DFT results

At the LDA level, LiAg<sub>2</sub>Au in Fmmm shows a lattice parameter along the a axis of 5.535 Å, a lattice constant b of 5.540 Å, a lattice constant c of 8.033 Å, a theoretical density of 11.32 g/cm³, a ⟨d<sub>NN</sub>⟩ of 2.767 Å and a mean nearest-neighbour (NN) distance of silver for a coordination number of 12 of 2.793 Å.